{"compound": "Cu5NiSb2", "space_group": "I4/mmm", "method": "r2SCAN", "N(E) within ~0.4 eV of E_F [states/eV per atom]": 0.363, "enthalpy of mixing ΔH_mix from the Pm-3m end members Ni3Sb and Cu3Sb [meV atom⁻¹]": 2.391}
{"compound": "In2Al2PSb3", "space_group": "P-4m2", "method": "HLE17", "calculated largest E_g near the Fermi energy [eV]": 0.591, "calculated highest occupied to lowest unoccupied eigenvalue gap [eV]": 0.591}